Task: estimate the rev-vdW-DF2 result for Zr2S (P6_3/mmc) (at 5 GPa).
Answer: calculated band-gap energy 0.0 eV

Q: What does PBEsol+DMFT give for L10-ordered GaMn (+3% [110] uniaxial strain) (remark: not the ground state)?
A: The calculated band-gap energy is 0.0 eV.

Q: What does r2SCAN give for SnNi6Cr (P4/mmm) (+2% [001] uniaxial strain)?
A: The calculated band-gap energy is 0.0 eV.

Task: estimate the evGW@r²SCAN result for Be3Mg2SSe4 (R3m).
Answer: calculated band-gap energy 4.1 eV

Q: What does HSE06+D3(BJ) give for Zr5S2Se4Te4 (P3m1) (on the lattice of Pt5S2Se4Te4)?
A: The calculated band-gap energy is 0.0 eV.

Q: What does AM05 give for Cu2LuYTe4 (P2/m)?
A: The calculated band-gap energy is 0.0 eV.

Q: What does r²SCANh give for SnLi4SiS6 (P1) (uniaxially strained by +4.5% along [100], zero transverse strain)?
A: The calculated band-gap energy is 3.4 eV.

Task: estimate the AM05 result for Y5Ti3N8 (R-3m) (+1.6% uniaxial strain along [1-100], other dimensions held).
Answer: calculated band-gap energy 0.0 eV

Q: What does r2SCAN give for Zn4BeMgS6 (Cm)?
A: The calculated band-gap energy is 3.3 eV.

Task: estimate the PBEsol+SOC result for ScLuLa2O6 (P-6m2).
Answer: calculated band-gap energy 1.6 eV

Task: estimate the MN12-SX result for C6H8Te4 (P1) (at 4 GPa).
Answer: calculated band-gap energy 1.1 eV

Q: What does PBEsol give for SnPb3S4 (Cmmm) (in the unit cell of Pb3SnSe4) (remark: doubtful: the gap is so narrow that the bands may be crossed or inverted)?
A: The calculated band-gap energy is 0.1 eV.

Task: estimate the HSE06 result for MnB2GeO6 (R-3) (alternating spin-up and spin-down (10-11) planes).
Answer: calculated band-gap energy 5.1 eV

Task: estimate the HSE06 result for Mo5Zr3 (Im-3m).
Answer: calculated band-gap energy 0.0 eV

Q: What does HISS give for Fe2Te (Cmcm) (on the lattice of Ni2Te)?
A: The calculated band-gap energy is 0.0 eV.

Q: What does HSE06 give for Pt5SnP (P4/mmm)?
A: The calculated band-gap energy is 0.0 eV.

Q: What does M06-2X give for Al2Bi2BaO7 (R32) (-2% [0001] uniaxial strain)?
A: The calculated band-gap energy is 7.4 eV.

Q: What does HSE06 give for Mn2S3 (R-3c)?
A: The calculated band-gap energy is 0.0 eV.

Q: What does DD-RSH-CAM give for N2O (Pnma)?
A: The calculated band-gap energy is 11.3 eV.

Q: What does PBEsol give for Ni5Ir (C2/m) (-1.6% [001] uniaxial strain)?
A: The calculated band-gap energy is 0.0 eV.

Task: estimate the r²SCAN+D3(BJ) result for InSbSSe2 (P3m1) (-1% [11-20] uniaxial strain).
Answer: calculated band-gap energy 0.6 eV

Q: What does HISS give for Ni2NbTaSi2 (Pmn2_1) (at 8 GPa)?
A: The calculated band-gap energy is 0.0 eV.

Task: estimate the mBEEF result for dimorphite (As4S3) (+0.5% (001) biaxial strain).
Answer: calculated band-gap energy 2.6 eV

Task: estimate the HSE12s result for Cd3Hg3SSe5 (P3m1).
Answer: calculated band-gap energy 0.6 eV

Task: estimate the GW (G0W0 from r²SCAN) result for ZnMg2Se2Te (I-4m2) (under +1.12% shear between [100] and [001]).
Answer: calculated band-gap energy 3.2 eV

Q: What does r²SCAN+rVV10 give for GeSn2Zn3O6 (P4mm) (in the unit cell of CdSn2Zn3O6)?
A: The calculated band-gap energy is 1.8 eV.

Q: What does SOGGA11-X give for Pd4Te3SeCl8 (Cm)?
A: The calculated band-gap energy is 2.8 eV.

Task: estimate the TM result for C4H6Te2 (Fdd2).
Answer: calculated band-gap energy 2.5 eV

Task: estimate the r2SCAN result for AlAg3F8 (C222) (-1% [100] uniaxial strain).
Answer: calculated band-gap energy 0.0 eV

Task: estimate the HSE06 result for Mg4S2SeTe (I-42m).
Answer: calculated band-gap energy 3.1 eV

Q: What does rev-vdW-DF2 give for Bi4Te4SeS (P2/m) (-0.75% [010] uniaxial strain)?
A: The calculated band-gap energy is 0.2 eV.

Task: estimate the LDA result for Zr3Ir2PdAl3 (P-62m) (on the lattice of Zr3Co2PdAl3).
Answer: calculated band-gap energy 0.0 eV